Simulation summary

BLYP predicts that akimotoite (MgSiO3) (space group R-3) (at 9 GPa) has a CBM effective mass of 0.41 mₑ.

r²SCAN+rVV10 predicts that B1 KH has a CBM effective mass of 0.52 mₑ.

WC predicts that MgZnTe2 (space group P-4m2) (+1% biaxial strain in the (001) plane, other dimensions held) has a CBM effective mass of 0.12 mₑ.

LAK predicts that cubic ZnSe has a CBM effective mass of 0.14 mₑ. In the lab, it shows an electron mass of 0.14 m_e (zincblende, 300 K).

PBEsol predicts that delafossite ScCuO<sub>2</sub> (space group R-3m, no. 166) has a CBM effective mass of 0.66 mₑ.

MS2 gives LiScS<sub>2</sub> (space group R-3m, no. 166) a CBM effective mass of 0.56 mₑ.

PBEsol gives Al<sub>3</sub>AsSb<sub>2</sub> (space group P3m1, no. 156) (uniaxially strained by -1.5% along [0001]) a CBM effective mass of 0.10 mₑ.

AM05 predicts that TiSiC2 (space group P-4m2) (on the lattice of GeSiC2) has a CBM effective mass of 0.50 mₑ.

PBEsol predicts that ZnTe (space group F-43m, no. 216) (uniaxially strained by +2% along [111]) has a CBM effective mass of 0.08 mₑ. As measured, unstrained ZnTe (cubic, F-43m) has an electron mass of 0.122 m_e.

GLLB-SC predicts that NaInO<sub>2</sub> (space group R-3m, no. 166) (uniaxially strained by -0.75% along [0001]) has a CBM effective mass of 0.38 mₑ.

PBE+D3(BJ) predicts that B2PSb (space group R3m) (+3% uniaxial strain along [0001]) (remark: doubtful: the gap is so narrow that the bands may be inverted) has a CBM effective mass of 0.31 mₑ.

PBE gives wurtzite AlAs (remark: doubtful) a CBM effective mass of 0.19 mₑ. As measured, AlAs (zincblende, F-43m) has an electron mass of 0.35 m_e (300 K).

PBEsol gives Ca<sub>2</sub>PI (space group R-3m, no. 166) a CBM effective mass of 0.43 mₑ.

r²SCAN gives NaTaN<sub>2</sub> (space group R-3m, no. 166) ((11-20) in-plane biaxial strain of -1.6%) (remark: doubtful) a CBM effective mass of 0.58 mₑ.

AM05 predicts that w-BN (shear strain of +1.5% between the [11-20] and [0001] directions) has a CBM effective mass of 0.41 mₑ.

PBEsol gives MgZnSe<sub>2</sub> (space group P3m1, no. 156) a CBM effective mass of 0.13 mₑ.

LDA predicts that ScInN<sub>2</sub> (space group R3m, no. 160) (under 2.5 GPa pressure) has a CBM effective mass of 0.21 mₑ.

WC gives GaAlP<sub>2</sub> (space group P-4m2, no. 115) (+2% (001) biaxial strain, out-of-plane dimension fixed) (remark: doubtful) a CBM effective mass of 0.26 mₑ.

PBE+D3(BJ) gives SrH<sub>2</sub> (space group Fm-3m, no. 225) a CBM effective mass of 0.48 mₑ.

MS2 gives cubic BaF<sub>2</sub> (uniaxially strained by +1.5% along [110]) a CBM effective mass of 0.50 mₑ.

r²SCAN predicts that YAlN<sub>2</sub> (space group P3m1, no. 156) ((0001) in-plane biaxial strain of +3%) has a CBM effective mass of 0.24 mₑ.

WC gives LiF (space group Fm-3m) (+1% uniaxial strain along [001]) a CBM effective mass of 0.88 mₑ.

mBJ predicts that antifluorite Na<sub>2</sub>O (under 10 GPa pressure) has a CBM effective mass of 0.54 mₑ.

PBE+D3(BJ) predicts that MgZn<sub>2</sub>Se<sub>2</sub>Te (space group P3m1, no. 156) has a CBM effective mass of 0.12 mₑ.

r²SCAN+D3(BJ) gives GeC (space group R-3m, no. 166) (uniaxially strained by +3% along [1-100]) (remark: doubtful) a CBM effective mass of 0.35 mₑ.

r²SCAN predicts that HgF<sub>2</sub> (space group Fm-3m, no. 225) (under 6 GPa pressure) has a CBM effective mass of 0.31 mₑ.

r²SCAN predicts that Ga<sub>2</sub>AlP<sub>2</sub>N (space group I-4m2, no. 119) has a CBM effective mass of 0.20 mₑ.

PBE predicts that MgZnO2 (space group P4/mmm) (+2.4% biaxial strain in the (001) plane, other dimensions held) has a CBM effective mass of 0.22 mₑ.

GLLB-SC gives NaCl-type CaS (uniaxially strained by +2.4% along [001]) (remark: doubtful) a CBM effective mass of 0.44 mₑ.

PBE gives Cd<sub>3</sub>ZnS<sub>4</sub> (space group P-4m2, no. 115) a CBM effective mass of 0.13 mₑ.

revTPSS gives Cd<sub>2</sub>SSe (space group P-4m2, no. 115) a CBM effective mass of 0.10 mₑ.

LDA predicts that InI (space group Cmcm, no. 63) has a CBM effective mass of 0.19 mₑ.